Computed values

Formula & Symmetry & System & Method & Remark & Result \\
\hline
Mg₄PdZn (100) surface & No. 12 & slab thickness = 20.1 Å & GGA-PBE & - & avg. NN distance rNN 2.767 angstrom; film thickness (nucleus to nucleus) 18.18 angstrom; shortest interatomic distance d_min 2.735 angstrom \\
Cd₆Te₅Se (101̄0) surface & No. 157 & slab thickness = 20.8 Å & GGA-PBE & - & avg. NN distance rNN 2.782 angstrom; film thickness (nucleus to nucleus) 18.97 angstrom; shortest interatomic distance d_min 2.673 angstrom \\
Sn₃SSe₅ & No. 157 & two-dimensional crystal, number of layers: 2 & r²SCAN+D3(BJ) & - & avg. NN distance rNN 2.655 angstrom; height difference Δz between the highest and lowest atoms 9.386 angstrom; average interlayer spacing 6.218 angstrom \\
Si3CGe2 & I-4m2 & (100) surface, 7.2 Å film & GGA-PBEsol & - & avg. NN distance rNN 2.141 angstrom; film thickness (nucleus to nucleus) 6.325 angstrom; shortest interatomic distance d_min 1.848 angstrom \\
FePtGa₂ (110) surface & No. 123 & slab thickness = 6.3 Å & GGA-PBEsol & doubtful & avg. NN distance rNN 2.510 angstrom; film thickness (nucleus to nucleus) 4.496 angstrom; shortest interatomic distance d_min 2.410 angstrom \\
LiZn & - & thin (001)-oriented layer, thickness ≈ 7 Å, Cd substituted for the outermost Li & DFT-LDA & - & avg. NN distance rNN 2.593 angstrom; height difference Δz between the highest and lowest atoms 6.495 angstrom; dNN between a substituted site and the rest of the film 2.711 angstrom \\
beta-BaZn₂P₂ (101) surface & - & slab thickness = 7.6 Å & GGA-PBEsol & - & avg. NN distance rNN 2.546 angstrom; film thickness (nucleus to nucleus) 6.450 angstrom; shortest interatomic distance d_min 2.310 angstrom \\
naquite (FeSi) & - & (001)-oriented surface, slab thickness = 11.2 Å & GGA-PBE & doubtful & avg. NN distance rNN 2.300 angstrom; film thickness (nucleus to nucleus) 9.667 angstrom; shortest interatomic distance d_min 2.280 angstrom \\
CoAuCuIn (110) surface & No. 216 & slab thickness = 4.3 Å & DFT-LDA & - & avg. NN distance rNN 2.537 angstrom; film thickness (nucleus to nucleus) 2.825 angstrom; shortest interatomic distance d_min 2.486 angstrom \\
YSc₂N₃ (001) surface & No. 71 & slab thickness = 9.8 Å & GGA-PBEsol & - & avg. NN distance rNN 2.150 angstrom; film thickness (nucleus to nucleus) 8.050 angstrom; shortest interatomic distance d_min 2.114 angstrom \\
YTaO₄ (010) surface & No. 14 & slab thickness = 9.9 Å & GGA-PBEsol & - & avg. NN distance rNN 1.954 angstrom; film thickness (nucleus to nucleus) 9.510 angstrom; shortest interatomic distance d_min 1.851 angstrom \\
ε-Ti₂N (001) surface & No. 136 & slab thickness = 7.5 Å & GGA-PBEsol & - & avg. NN distance rNN 1.991 angstrom; film thickness (nucleus to nucleus) 5.973 angstrom; shortest interatomic distance d_min 1.906 angstrom \\
TiNbGa₂ (110) surface & No. 47 & slab thickness = 9.1 Å & DFT-LDA & - & avg. NN distance rNN 2.693 angstrom; film thickness (nucleus to nucleus) 7.448 angstrom; shortest interatomic distance d_min 2.589 angstrom \\
Janus SnSSe & - & two-dimensional crystal, number of layers: 4 & PBE+D3(BJ) & - & avg. NN distance rNN 2.642 angstrom; height difference Δz between the highest and lowest atoms 20.87 angstrom; average interlayer spacing 5.931 angstrom \\
TiPdSi₂ (100) surface & No. 31 & slab thickness = 7.8 Å & GGA-PBEsol & - & avg. NN distance rNN 2.494 angstrom; film thickness (nucleus to nucleus) 6.082 angstrom; shortest interatomic distance d_min 2.449 angstrom \\
HfSSe & No. 156 & two-dimensional crystal, number of layers: 3 & PBE+D3(BJ) & - & avg. NN distance rNN 2.581 angstrom; height difference Δz between the highest and lowest atoms 14.92 angstrom; average interlayer spacing 5.940 angstrom \\
IrSbS (100) surface & No. 31 & slab thickness = 11.5 Å & DFT-LDA & - & avg. NN distance rNN 2.380 angstrom; film thickness (nucleus to nucleus) 9.777 angstrom; shortest interatomic distance d_min 2.214 angstrom \\
KNa2AsO4 & I-42m & (100) surface, 8.6 Å film & r2SCAN meta-GGA & - & avg. NN distance rNN 1.953 angstrom; film thickness (nucleus to nucleus) 7.567 angstrom; shortest interatomic distance d_min 1.677 angstrom \\
HfZr3O8 & Immm & (001) surface, 10.4 Å film & GGA-PBE & - & avg. NN distance rNN 2.037 angstrom; film thickness (nucleus to nucleus) 9.517 angstrom; shortest interatomic distance d_min 1.975 angstrom \\
MgZn (100) surface & No. 59 & slab thickness = 4.7 Å & GGA-PBE & - & avg. NN distance rNN 2.756 angstrom; film thickness (nucleus to nucleus) 3.142 angstrom; shortest interatomic distance d_min 2.646 angstrom \\
GaAl2P3 & Imm2 & (100) surface, 3.9 Å film & GGA-PBEsol & - & avg. NN distance rNN 2.288 angstrom; film thickness (nucleus to nucleus) 2.321 angstrom; shortest interatomic distance d_min 2.279 angstrom \\
BaMoS₃ (101̄0) surface & No. 194 & slab thickness = 11.5 Å & GGA-PBEsol & - & avg. NN distance rNN 2.570 angstrom; film thickness (nucleus to nucleus) 9.679 angstrom; shortest interatomic distance d_min 2.411 angstrom \\
WMoTe₄ & No. 12 & two-dimensional crystal, number of layers: 2 & rev-vdW-DF2 & - & avg. NN distance rNN 2.730 angstrom; height difference Δz between the highest and lowest atoms 10.72 angstrom; average interlayer spacing 7.094 angstrom \\
BiSbTe3 & R3m & sheet, 1 layer & PBE+D3(BJ) & - & avg. NN distance rNN 3.046 angstrom; height difference Δz between the highest and lowest atoms 7.490 angstrom; lattice constant a 4.284 angstrom \\